Relaxed structures from a DFT study of these cases:
- tetrakis(dimethylamido)hafnium adsorbed on a full inhibitor layer of pentanenitrile (bound by BuCN → C5H8N* + ½ H2; 2.7 per nm²) on bare W(110)
- the reaction Hf(NMe2)4 → C8H23HfN4* + H* (by C-H scission; Hf(NMe2)4 = tetrakis(dimethylamido)hafnium) at a full inhibitor layer of pentanenitrile (bound by BuCN → C5H8N* + ½ H2; 2.7 per nm²) on bare W(110)
- the reaction [C5H8N]* + Hf(NMe2)4 → NMe2* + [C5H8N]Hf(NMe2)3* (Hf(NMe2)4 = tetrakis(dimethylamido)hafnium) at a full inhibitor layer of pentanenitrile (bound by BuCN → C5H8N* + ½ H2; 2.7 per nm²) on bare W(110)
- the reaction Hf(NMe2)4 → Hf(NMe2)3* + NMe2* (Hf(NMe2)4 = tetrakis(dimethylamido)hafnium) at a full inhibitor layer of pentanenitrile (bound by BuCN → C5H8N* + ½ H2; 2.7 per nm²) on bare W(110)
- tetrakis(dimethylamido)hafnium adsorbed on a full inhibitor layer of pentanenitrile (bound by BuCN → C5H8N* + ½ H2; 2.7 per nm²), less one molecule per cell, on bare W(110)
- the reaction Hf(NMe2)4 → C8H23HfN4* + H* (by C-H scission; Hf(NMe2)4 = tetrakis(dimethylamido)hafnium) at a full inhibitor layer of pentanenitrile (bound by BuCN → C5H8N* + ½ H2; 2.7 per nm²), less one molecule per cell, on bare W(110)

They can include metastable forms and reference structures, such as a clean host or a free molecule. Learned potentials proposed many of the starting structures, and made any amorphous part.

A slab (C28H56HfN8W84, net moment 0.7 μB), relaxed in r2SCAN+rVV10 with the first 42 atoms held:
177
Lattice="12.9382 0 0 -5.9863 11.47 0 0 0 30" pbc="T T F"
W 3.862 0.273 6
W 11.586 0.819 6
W 6.373 1.365 6
W 1.159 1.912 6
W 8.883 2.458 6
W 3.669 3.004 6
W -1.545 3.55 6
W 6.179 4.096 6
W 0.965 4.643 6
W 8.69 5.189 6
W 3.476 5.735 6
W -1.738 6.281 6
W 5.986 6.827 6
W 0.772 7.374 6
W 8.497 7.92 6
W 3.283 8.466 6
W -1.931 9.012 6
W 5.793 9.558 6
W 0.579 10.104 6
W -4.635 10.651 6
W 3.09 11.197 6
W 0 0 8.235
W 7.724 0.546 8.235
W 2.51 1.092 8.235
W 10.235 1.639 8.235
W 5.021 2.185 8.235
W -0.193 2.731 8.235
W 7.531 3.277 8.235
W 2.317 3.823 8.235
W 10.042 4.37 8.235
W 4.828 4.916 8.235
W -0.386 5.462 8.235
W 7.338 6.008 8.235
W 2.124 6.554 8.235
W -3.09 7.101 8.235
W 4.635 7.647 8.235
W -0.579 8.193 8.235
W 7.145 8.739 8.235
W 1.931 9.285 8.235
W -3.283 9.832 8.235
W 4.441 10.378 8.235
W -0.772 10.924 8.235
W -1.762 6.268 10.419
W 3.874 0.271 10.496
W 11.598 0.82 10.486
W 6.375 1.348 10.453
W 1.159 1.916 10.516
W 8.885 2.482 10.48
W 3.681 3.004 10.471
W -1.537 3.553 10.479
W 6.182 4.097 10.469
W 0.944 4.635 10.461
W 8.687 5.206 10.462
W 3.467 5.733 10.513
W 5.973 6.837 10.493
W 0.768 7.372 10.467
W 8.498 7.929 10.475
W 3.292 8.478 10.477
W -1.919 9.013 10.487
W 5.804 9.553 10.455
W 0.593 10.122 10.479
W -4.629 10.638 10.455
W 3.091 11.2 10.47
W 7.716 0.594 12.647
W 2.488 1.071 12.61
W 10.211 1.696 12.615
W 5.048 2.223 12.627
W 7.544 3.326 12.594
W -0.436 5.479 12.594
W 7.36 5.99 12.632
W 2.123 6.634 12.641
W -3.016 7.081 12.637
W -0.566 8.191 12.594
W 7.166 8.8 12.641
W 4.47 10.365 12.598
W 2.286 3.852 12.723
W 4.826 4.951 12.744
W 1.938 9.275 12.673
W -3.252 9.822 12.723
W 0.004 0.036 12.753
W -0.201 2.706 12.766
W 10.051 4.365 12.811
W 4.63 7.575 12.797
W -0.839 10.898 12.813
H 0.218 9.485 13.749
N 3.363 2.359 13.916
N 1.255 5.31 13.905
N 8.128 7.321 13.914
N 2.78 10.648 13.93
C 9.562 0.302 14.131
C 3.98 3.57 14.213
C 0.438 4.231 14.248
C -4.012 8.411 14.203
H 5.801 0.288 14.425
H 5.111 8.526 14.445
H -0.704 1.947 14.804
C -2.139 10.497 14.811
C -0.289 0.899 14.856
C 4.951 6.22 14.855
H 5.957 5.826 15.046
H -3.04 11.097 14.966
C 10.295 4.32 15.066
H 10.501 3.247 15.183
C 4.971 7.694 15.247
C -0.966 11.365 15.212
H 1.758 1.543 15.369
H -1.339 6.052 15.385
H -1.482 8.521 15.419
C 10.099 0.524 15.533
H 8.189 3.928 15.485
H 5.682 10.521 15.471
H 4.702 0.858 15.617
H 2.956 5.815 15.579
C -3.62 8.635 15.649
C 11.568 0.125 15.673
C 4.07 3.978 15.668
C -0.103 4.296 15.673
H 8.642 5.605 15.723
C -2.238 9.263 15.711
C 0.929 0.976 15.786
H 9.973 1.569 15.832
C 8.999 4.579 15.839
C -1.46 5.024 15.759
C 3.979 5.491 15.791
H 1.432 7.798 15.806
H 4.061 7.987 15.775
H 5.853 7.936 15.852
H -0.312 10.849 15.917
H 1.974 9.574 15.995
H -4.703 11.435 16.011
H -0.218 3.299 16.101
H 5.029 3.631 16.078
H -4.354 9.298 16.126
H 3.273 3.486 16.241
H -3.647 7.681 16.188
H 3.526 11.384 16.234
H 0.631 4.833 16.288
H 6.516 1.803 16.363
C 1.444 8.714 16.392
H 11.815 0.248 16.739
H 0.663 1.428 16.754
H -1.687 5.116 16.835
H 4.204 5.78 16.829
H -2.017 9.554 16.75
H 9.135 4.389 16.918
H 7.994 1.161 17.072
C 7.033 1.619 17.316
H -0.715 7.361 17.312
N 0.822 8.791 17.579
H 4.357 1.555 17.721
H 7.241 2.602 17.766
H 0.802 6.715 17.957
C 0.122 7.574 17.985
H 4.716 9.874 18.046
N 6.264 0.779 18.22
H 10.351 0.838 18.499
C 5.014 1.408 18.59
H 3.522 8.716 18.649
Hf 1.074 10.485 18.846
C 4.027 9.659 18.876
H 5.185 2.401 19.033
H -0.266 7.675 18.999
N 3.064 10.732 19.058
C 9.696 0.533 19.327
H 4.472 0.807 19.322
H 8.952 1.32 19.474
H -1.548 9.877 19.474
H 4.634 9.511 19.781
H 10.313 0.479 20.235
C -1.199 9.764 20.511
N 0.234 9.97 20.601
H -1.487 8.754 20.834
H -1.762 10.485 21.122
C 0.742 9.783 21.94
H 1.818 9.957 21.962
H 0.552 8.762 22.302
H 0.269 10.474 22.651

A slab (C28H56HfN8W84), relaxed in r2SCAN+rVV10 with the first 42 atoms held:
177
Lattice="12.9382 0 0 -5.9863 11.47 0 0 0 30" pbc="T T F"
W 3.862 0.273 6
W 11.586 0.819 6
W 6.373 1.365 6
W 1.159 1.912 6
W 8.883 2.458 6
W 3.669 3.004 6
W -1.545 3.55 6
W 6.179 4.096 6
W 0.965 4.643 6
W 8.69 5.189 6
W 3.476 5.735 6
W -1.738 6.281 6
W 5.986 6.827 6
W 0.772 7.374 6
W 8.497 7.92 6
W 3.283 8.466 6
W -1.931 9.012 6
W 5.793 9.558 6
W 0.579 10.104 6
W -4.635 10.651 6
W 3.09 11.197 6
W 0 0 8.235
W 7.724 0.546 8.235
W 2.51 1.092 8.235
W 10.235 1.639 8.235
W 5.021 2.185 8.235
W -0.193 2.731 8.235
W 7.531 3.277 8.235
W 2.317 3.823 8.235
W 10.042 4.37 8.235
W 4.828 4.916 8.235
W -0.386 5.462 8.235
W 7.338 6.008 8.235
W 2.124 6.554 8.235
W -3.09 7.101 8.235
W 4.635 7.647 8.235
W -0.579 8.193 8.235
W 7.145 8.739 8.235
W 1.931 9.285 8.235
W -3.283 9.832 8.235
W 4.441 10.378 8.235
W -0.772 10.924 8.235
W 6.367 1.354 10.444
W -1.758 6.262 10.43
W 5.812 9.559 10.412
W -4.638 10.624 10.445
W 3.871 0.275 10.474
W 11.592 0.815 10.478
W 1.154 1.918 10.496
W 8.878 2.475 10.481
W 3.678 3.021 10.468
W -1.546 3.546 10.495
W 6.172 4.088 10.48
W 0.949 4.652 10.468
W 8.69 5.192 10.472
W 3.46 5.707 10.514
W 5.974 6.817 10.494
W 0.792 7.39 10.495
W 8.507 7.911 10.461
W 3.288 8.466 10.498
W -1.915 9.014 10.475
W 0.601 10.135 10.479
W 3.079 11.192 10.48
W 2.463 1.044 12.565
W 10.207 1.644 12.628
W 5.046 2.225 12.622
W 7.54 3.295 12.602
W -0.42 5.467 12.596
W 7.337 5.972 12.643
W -3.036 7.076 12.638
W 4.643 7.668 12.607
W -0.561 8.246 12.556
W 7.131 8.802 12.616
W 4.518 10.332 12.618
W 0.004 0.024 12.737
W 7.692 0.571 12.701
W -0.161 2.695 12.735
W 2.335 3.862 12.732
W -3.222 9.807 12.696
W 10.056 4.364 12.845
W 2.125 6.687 12.767
W 1.933 9.353 12.83
W -0.84 10.908 12.751
W 4.868 4.949 12.908
N 3.325 2.293 13.85
N 8.127 7.337 13.848
N 1.252 5.256 13.894
C 9.547 0.019 14.109
C 0.468 4.168 14.236
C -4.119 8.485 14.163
C 3.953 3.444 14.276
H 5.738 0.29 14.41
H 10.479 2.036 14.502
N 1.929 8.002 14.525
N 2.238 11.018 14.467
H -0.39 2.116 14.646
H -0.179 7.707 14.689
C -0.141 1.014 14.767
C -2.263 10.6 14.773
H -3.013 11.373 14.914
C 10.235 1.007 15.005
H 3.98 8.086 14.982
C 10.344 4.563 15.124
C 5.383 5.589 15.149
H 5.875 7.788 15.109
C -0.936 11.226 15.178
H 6.17 4.836 15.285
C 0.721 7.826 15.32
H 1.919 1.487 15.379
H 10.234 3.518 15.443
H -1.106 6.082 15.403
H 7.632 2.581 15.491
H 8.236 5.078 15.468
C 3.01 8.175 15.466
C 11.569 0.565 15.58
C -3.964 8.895 15.607
C -0.038 4.22 15.669
H 9.37 6.399 15.662
C 5.938 6.898 15.748
H -1.841 8.698 15.733
H -0.305 10.483 15.673
H 5.593 10.948 15.693
H 4.905 0.619 15.838
C 1.017 1.026 15.77
H 9.569 1.413 15.784
C 3.965 3.643 15.767
C -1.302 5.075 15.781
C 9.232 5.334 15.826
H 3.299 5.644 15.781
C -2.588 9.498 15.792
H -4.746 9.625 15.839
H 0.783 6.908 15.916
H 3.02 9.196 15.886
C 4.218 5.103 16.021
H 6.996 6.799 15.988
H 0.562 8.67 15.998
H 1.256 0.01 16.088
H -0.262 3.231 16.069
H 4.756 3.019 16.202
H 3.014 3.299 16.19
H 0.751 4.648 16.301
H 2.946 7.473 16.302
H -4.117 8.056 16.288
H 11.655 0.993 16.587
C 7.533 2.72 16.576
H 0.738 1.568 16.685
H 6.687 3.396 16.748
H 5.416 7.141 16.679
Hf 2.073 11.136 16.696
H -2.522 9.929 16.797
H 8.43 3.235 16.942
H -1.491 5.199 16.861
H 9.263 5.177 16.916
H 4.436 5.282 17.085
N 7.345 1.46 17.265
H 4.525 9.101 17.304
N 3.808 11.036 17.777
N 0.928 9.932 17.899
H 5.757 10.231 17.855
H -0.853 11.059 17.94
C 4.709 9.923 17.995
H 2.499 8.561 18.248
H -1.066 9.32 18.219
H 9.631 1.568 18.438
H 0.875 7.872 18.378
C -0.405 10.179 18.402
C 6.936 1.707 18.64
C 1.481 8.771 18.572
C 10.144 0.64 18.693
H 11.226 0.841 18.664
H 5.929 2.146 18.677
H 4.624 9.528 19.019
H 7.618 2.418 19.129
H 6.938 0.788 19.225
H -0.39 10.343 19.491
H 9.896 0.387 19.735
H 1.504 8.919 19.662

A slab (C28H56HfN8W84), relaxed in r2SCAN+rVV10 with the first 42 atoms held:
177
Lattice="12.9382 0 0 -5.9863 11.47 0 0 0 30" pbc="T T F"
W 3.862 0.273 6
W 11.586 0.819 6
W 6.373 1.365 6
W 1.159 1.912 6
W 8.883 2.458 6
W 3.669 3.004 6
W -1.545 3.55 6
W 6.179 4.096 6
W 0.965 4.643 6
W 8.69 5.189 6
W 3.476 5.735 6
W -1.738 6.281 6
W 5.986 6.827 6
W 0.772 7.374 6
W 8.497 7.92 6
W 3.283 8.466 6
W -1.931 9.012 6
W 5.793 9.558 6
W 0.579 10.104 6
W -4.635 10.651 6
W 3.09 11.197 6
W 0 0 8.235
W 7.724 0.546 8.235
W 2.51 1.092 8.235
W 10.235 1.639 8.235
W 5.021 2.185 8.235
W -0.193 2.731 8.235
W 7.531 3.277 8.235
W 2.317 3.823 8.235
W 10.042 4.37 8.235
W 4.828 4.916 8.235
W -0.386 5.462 8.235
W 7.338 6.008 8.235
W 2.124 6.554 8.235
W -3.09 7.101 8.235
W 4.635 7.647 8.235
W -0.579 8.193 8.235
W 7.145 8.739 8.235
W 1.931 9.285 8.235
W -3.283 9.832 8.235
W 4.441 10.378 8.235
W -0.772 10.924 8.235
W 6.368 1.354 10.443
W -1.758 6.261 10.43
W 5.811 9.558 10.411
W -4.639 10.624 10.442
W 3.872 0.274 10.472
W 11.592 0.816 10.477
W 1.153 1.919 10.495
W 8.879 2.475 10.481
W 3.678 3.021 10.468
W -1.545 3.546 10.494
W 6.172 4.088 10.478
W 0.951 4.653 10.47
W 8.69 5.192 10.471
W 3.46 5.709 10.517
W 5.972 6.817 10.496
W 0.793 7.39 10.498
W 8.507 7.911 10.459
W 3.287 8.465 10.502
W -1.915 9.014 10.474
W 0.601 10.133 10.481
W 3.078 11.192 10.481
W 2.463 1.04 12.562
W 10.208 1.646 12.628
W 5.046 2.224 12.62
W 7.539 3.296 12.602
W -0.419 5.463 12.594
W 7.337 5.972 12.641
W -3.037 7.076 12.636
W 4.649 7.667 12.622
W -0.565 8.244 12.556
W 7.133 8.804 12.612
W 4.518 10.332 12.613
W 0.003 0.025 12.735
W 7.691 0.573 12.7
W -0.161 2.696 12.736
W 2.332 3.862 12.736
W -3.224 9.807 12.693
W -0.842 10.908 12.749
W 10.055 4.365 12.847
W 2.135 6.697 12.785
W 1.918 9.359 12.832
W 4.863 4.944 12.909
N 3.321 2.285 13.846
N 8.126 7.339 13.844
N 1.254 5.258 13.896
C 9.551 0.017 14.106
C 0.464 4.174 14.238
C -4.123 8.488 14.159
C 3.954 3.43 14.276
H 5.735 0.294 14.405
H 10.482 2.036 14.502
N 1.877 8.025 14.535
N 2.242 11.014 14.461
H -0.388 2.119 14.647
H -0.21 7.589 14.659
C -0.137 1.017 14.765
C -2.266 10.601 14.769
H -3.018 11.373 14.908
C 10.239 1.005 15.004
H 5.608 7.821 15.044
C 10.326 4.56 15.128
C 5.336 5.592 15.132
H 3.795 8.72 15.066
C -0.941 11.233 15.174
H 6.153 4.878 15.299
C 0.665 7.788 15.306
H 1.921 1.494 15.38
H 10.198 3.517 15.443
H -1.133 6.074 15.445
H 7.676 2.559 15.469
H 8.222 5.11 15.468
C 2.917 8.262 15.52
C 11.575 0.563 15.576
C -3.97 8.9 15.603
C -0.046 4.217 15.67
H 9.379 6.411 15.664
C 5.832 6.942 15.669
H -1.849 8.697 15.728
H -0.306 10.498 15.676
H 5.602 10.945 15.679
H 4.894 0.631 15.827
C 1.021 1.03 15.77
H 9.578 1.411 15.786
C 3.973 3.619 15.769
C -1.319 5.057 15.796
C 9.223 5.349 15.827
H 3.252 5.592 15.779
H 6.915 6.949 15.775
C -2.593 9.499 15.788
H -4.75 9.633 15.831
H 0.771 6.889 15.926
C 4.191 5.084 16.017
H 0.438 8.635 15.962
H 1.262 0.014 16.084
H -0.257 3.224 16.066
H 3.196 7.355 16.058
H 4.784 3.015 16.196
H 3.035 3.252 16.199
H 0.739 4.649 16.304
H -4.125 8.063 16.287
H 2.527 8.924 16.308
H 11.658 0.981 16.587
C 7.56 2.715 16.551
H 0.74 1.568 16.686
H 6.702 3.383 16.697
H 5.404 7.145 16.657
Hf 2.098 11.136 16.682
H -2.526 9.93 16.793
H 8.443 3.248 16.92
H -1.509 5.153 16.878
H 9.249 5.192 16.917
H 4.412 5.279 17.078
H 4.578 9.112 17.12
N 7.379 1.464 17.26
H 5.787 10.2 17.792
N 3.826 10.98 17.764
C 4.742 9.866 17.888
N 0.932 9.973 17.917
H -0.843 11.114 17.886
H -1.075 9.383 18.205
H 2.482 8.606 18.384
C -0.412 10.243 18.38
H 0.849 7.926 18.451
H 9.573 1.425 18.625
C 6.954 1.732 18.625
H 5.939 2.155 18.646
C 1.449 8.828 18.647
H 11.217 0.778 18.705
C 10.15 0.511 18.763
H 4.654 9.376 18.87
H 7.618 2.464 19.106
H 6.964 0.824 19.228
H -0.422 10.435 19.464
H 1.419 9.007 19.732
H 9.97 0.142 19.785

A slab (C28H56HfN8W84), relaxed in r2SCAN+rVV10 with the first 42 atoms held:
177
Lattice="12.9382 0 0 -5.9863 11.47 0 0 0 30" pbc="T T F"
W 3.862 0.273 6
W 11.586 0.819 6
W 6.373 1.365 6
W 1.159 1.912 6
W 8.883 2.458 6
W 3.669 3.004 6
W -1.545 3.55 6
W 6.179 4.096 6
W 0.965 4.643 6
W 8.69 5.189 6
W 3.476 5.735 6
W -1.738 6.281 6
W 5.986 6.827 6
W 0.772 7.374 6
W 8.497 7.92 6
W 3.283 8.466 6
W -1.931 9.012 6
W 5.793 9.558 6
W 0.579 10.104 6
W -4.635 10.651 6
W 3.09 11.197 6
W 0 0 8.235
W 7.724 0.546 8.235
W 2.51 1.092 8.235
W 10.235 1.639 8.235
W 5.021 2.185 8.235
W -0.193 2.731 8.235
W 7.531 3.277 8.235
W 2.317 3.823 8.235
W 10.042 4.37 8.235
W 4.828 4.916 8.235
W -0.386 5.462 8.235
W 7.338 6.008 8.235
W 2.124 6.554 8.235
W -3.09 7.101 8.235
W 4.635 7.647 8.235
W -0.579 8.193 8.235
W 7.145 8.739 8.235
W 1.931 9.285 8.235
W -3.283 9.832 8.235
W 4.441 10.378 8.235
W -0.772 10.924 8.235
W 6.37 1.336 10.448
W -1.766 6.264 10.426
W 5.808 9.572 10.441
W 3.873 0.271 10.486
W 11.592 0.821 10.486
W 1.158 1.917 10.504
W 8.887 2.478 10.481
W 3.676 3.013 10.464
W -1.544 3.551 10.495
W 6.182 4.087 10.481
W 0.948 4.645 10.463
W 8.686 5.203 10.474
W 3.457 5.711 10.477
W 5.982 6.824 10.491
W 0.78 7.385 10.474
W 8.498 7.917 10.481
W 3.286 8.471 10.488
W -1.924 9.02 10.479
W 0.6 10.122 10.475
W -4.64 10.63 10.458
W 3.083 11.194 10.486
W -0.564 8.231 12.537
W 2.484 1.071 12.583
W 10.203 1.649 12.639
W 5.059 2.196 12.624
W 7.561 3.276 12.578
W -0.43 5.466 12.592
W -3.064 7.079 12.644
W 4.648 7.654 12.573
W 4.506 10.339 12.644
W 0.006 0.034 12.748
W 7.701 0.552 12.657
W 2.318 3.862 12.717
W 7.313 5.961 12.72
W 2.088 6.662 12.694
W 7.14 8.8 12.659
W -3.223 9.827 12.727
W -0.167 2.703 12.758
W 10.06 4.381 12.839
W 4.866 4.938 12.773
W 2.005 9.324 12.795
W -0.813 10.899 12.775
N 3.338 2.353 13.889
N 1.258 5.252 13.88
N 8.158 7.378 13.888
C 9.508 0.255 14.104
C 4.022 3.514 14.208
C -4.045 8.494 14.21
C 0.452 4.189 14.252
N 2.753 10.613 14.408
H 5.873 0.081 14.501
N 1.934 7.942 14.474
H 7.126 5.349 14.621
H -0.162 7.673 14.591
H -0.427 2.137 14.7
H 10.415 2.079 14.716
C -0.159 1.038 14.781
C 6.01 5.444 14.791
H 3.824 7.137 14.78
C -2.2 10.534 14.816
H -3.069 11.188 14.915
C 10.223 1.062 15.149
C 10.393 4.518 15.133
H 5.844 7.619 15.187
C 0.7 7.956 15.233
C -1.008 11.381 15.22
H 6.366 3.37 15.264
H -1.126 6.164 15.294
C 3.073 7.715 15.332
H 1.915 1.494 15.374
H 10.555 3.467 15.376
H 4.696 0.931 15.483
H 5.579 10.888 15.549
C 11.572 0.512 15.587
H 3.636 8.626 15.633
H 7.392 1.563 15.735
C 4.331 3.798 15.66
C 5.791 4.207 15.676
H 8.332 4.226 15.723
C -0.036 4.326 15.688
C 5.906 6.662 15.715
H -1.671 8.599 15.674
C -3.791 8.78 15.671
H 0.47 8.935 15.666
C 1.016 1.027 15.766
C -1.307 5.188 15.751
H 8.826 5.912 15.762
C -2.412 9.389 15.812
H 9.577 1.323 16.002
H 3.698 4.618 16.023
C 9.162 4.892 15.952
H 0.698 7.206 16.032
H -4.56 9.474 16.032
H 1.254 -0.001 16.05
H -0.261 3.359 16.145
H -0.471 10.932 16.061
H 2.808 7.128 16.215
H 4.124 2.923 16.29
H 0.765 4.787 16.281
H -3.884 7.865 16.263
H 5.047 6.57 16.386
H 6.796 6.714 16.356
H 11.716 0.788 16.638
H 0.752 1.549 16.698
H 6.15 4.395 16.698
Hf 2.615 10.342 16.746
C 7.214 1.638 16.813
H -1.499 5.388 16.818
H -2.287 9.775 16.834
H 5.312 8.827 16.926
H 6.152 1.869 16.956
H 9.364 4.807 17.033
H 7.787 2.496 17.192
N 7.564 0.416 17.503
H 6.382 10.079 17.554
C 5.436 9.546 17.737
H -0.219 9.716 17.813
N 4.326 10.473 17.815
H -0.16 7.952 17.915
N 1.728 8.929 17.935
C 0.32 8.881 18.261
H 2.031 6.889 18.413
H 3.499 7.88 18.395
C 2.438 7.888 18.647
H 5.555 8.98 18.673
H 11.524 0.419 18.8
C 7.143 0.487 18.892
H 9.785 0.732 18.896
C 4.55 11.414 18.897
H 6.049 0.575 18.968
H 0.167 8.935 19.35
H 7.573 1.371 19.383
H 1.474 11.072 19.443
H 2.355 8.018 19.737
H 4.529 10.914 19.877

A slab (C28H56HfN8W84), relaxed in r2SCAN+rVV10 with the first 42 atoms held:
177
Lattice="12.9382 0 0 -5.9863 11.47 0 0 0 30" pbc="T T F"
W 3.862 0.273 6
W 11.586 0.819 6
W 6.373 1.365 6
W 1.159 1.912 6
W 8.883 2.458 6
W 3.669 3.004 6
W -1.545 3.55 6
W 6.179 4.096 6
W 0.965 4.643 6
W 8.69 5.189 6
W 3.476 5.735 6
W -1.738 6.281 6
W 5.986 6.827 6
W 0.772 7.374 6
W 8.497 7.92 6
W 3.283 8.466 6
W -1.931 9.012 6
W 5.793 9.558 6
W 0.579 10.104 6
W -4.635 10.651 6
W 3.09 11.197 6
W 0 0 8.235
W 7.724 0.546 8.235
W 2.51 1.092 8.235
W 10.235 1.639 8.235
W 5.021 2.185 8.235
W -0.193 2.731 8.235
W 7.531 3.277 8.235
W 2.317 3.823 8.235
W 10.042 4.37 8.235
W 4.828 4.916 8.235
W -0.386 5.462 8.235
W 7.338 6.008 8.235
W 2.124 6.554 8.235
W -3.09 7.101 8.235
W 4.635 7.647 8.235
W -0.579 8.193 8.235
W 7.145 8.739 8.235
W 1.931 9.285 8.235
W -3.283 9.832 8.235
W 4.441 10.378 8.235
W -0.772 10.924 8.235
W 6.368 1.346 10.44
W -1.764 6.26 10.429
W 5.819 9.558 10.418
W 3.87 0.273 10.481
W 11.596 0.815 10.481
W 1.156 1.918 10.502
W 8.88 2.473 10.482
W 3.672 3.017 10.462
W -1.547 3.546 10.495
W 6.178 4.088 10.477
W 0.947 4.65 10.465
W 8.689 5.198 10.479
W 3.455 5.715 10.48
W 5.982 6.82 10.492
W 0.788 7.391 10.488
W 8.503 7.908 10.474
W 3.29 8.47 10.494
W -1.92 9.015 10.477
W 0.602 10.133 10.483
W -4.635 10.628 10.454
W 3.081 11.192 10.484
W -0.568 8.24 12.544
W 2.477 1.07 12.583
W 10.21 1.633 12.63
W 5.054 2.204 12.617
W 7.55 3.26 12.581
W -0.431 5.462 12.591
W -3.062 7.074 12.647
W 4.639 7.674 12.593
W 7.14 8.796 12.641
W 4.524 10.332 12.629
W 0.006 0.032 12.747
W 7.702 0.55 12.725
W -0.161 2.705 12.748
W 2.313 3.87 12.722
W 7.314 5.954 12.713
W 2.11 6.681 12.737
W -3.222 9.82 12.713
W 4.861 4.938 12.767
W 1.942 9.349 12.827
W -0.838 10.909 12.761
W 10.054 4.359 12.858
N 3.335 2.342 13.886
N 1.259 5.257 13.889
N 8.158 7.373 13.877
C 9.572 0.004 14.134
C 4.014 3.505 14.203
C -4.064 8.502 14.198
C 0.444 4.198 14.251
H 5.798 0.255 14.4
H 10.451 2.062 14.477
N 1.851 7.968 14.476
N 2.259 10.999 14.497
H 7.118 5.338 14.602
H -0.266 7.674 14.604
H -0.353 2.177 14.659
C 5.994 5.42 14.745
C -0.133 1.067 14.767
C -2.22 10.579 14.794
H -3.029 11.294 14.931
C 10.235 1.035 15.003
H 5.771 7.591 15.048
H 3.866 8.198 14.981
C 10.345 4.477 15.162
C 0.626 7.842 15.241
C -0.94 11.305 15.182
H 6.384 3.355 15.331
H -1.195 6.125 15.33
H 1.943 1.493 15.381
H 10.461 3.423 15.434
C 2.917 7.944 15.449
C 11.579 0.65 15.594
C 5.828 6.658 15.619
H 4.831 0.774 15.702
H 9.535 1.455 15.746
C 4.325 3.786 15.652
C 5.78 4.209 15.671
C -0.06 4.303 15.683
H 8.783 5.927 15.675
H -1.71 8.67 15.695
C -3.834 8.817 15.655
H 5.634 11.045 15.743
C 1.032 1.042 15.765
H 8.291 4.24 15.802
C -1.348 5.138 15.77
C -2.466 9.449 15.805
H -0.311 10.662 15.802
H 0.661 6.957 15.888
H 2.975 6.959 15.93
H 0.457 8.726 15.86
H 3.685 4.599 16.019
C 9.122 4.929 15.954
H -4.622 9.499 15.997
H 1.247 0.012 16.059
H -0.271 3.326 16.123
H 4.937 6.574 16.24
H 4.129 2.906 16.278
H 0.728 4.763 16.293
H 6.687 6.764 16.296
H -3.915 7.909 16.261
H 2.748 8.669 16.262
H 5.186 9.243 16.27
H 11.66 1.112 16.589
H 0.768 1.575 16.69
H 6.103 4.466 16.686
Hf 2.352 11.008 16.729
H -1.525 5.315 16.844
H -2.362 9.857 16.818
H 9.333 4.953 17.035
H 6.213 1.887 17.219
C 5.098 9.394 17.345
N 8.219 1.366 17.622
H 6.042 9.839 17.696
N 3.969 10.229 17.674
H 7.236 3.212 17.76
H 5.008 8.406 17.82
N 0.914 10.019 17.821
H 5.41 0.054 17.933
C 7.03 2.146 17.895
H 9.562 2.97 17.907
H 2.068 8.266 18.118
H 10.258 1.365 18.168
H 0.316 8.032 18.236
C 9.358 1.965 18.3
C 1.14 8.728 18.454
H -1.084 9.931 18.489
C -0.239 10.632 18.457
H 6.679 2.006 18.929
C 3.888 10.39 19.122
H 9.174 2.065 19.381
H 2.999 10.956 19.414
H 1.195 8.831 19.547
H -0.017 10.916 19.498
H 4.768 10.921 19.511
H 3.842 9.413 19.621
